Computed values

When V₂NaF₆ (P4/n, no. 85) is calculated with PBE+U, the net magnetization is 0.56 μB/atom.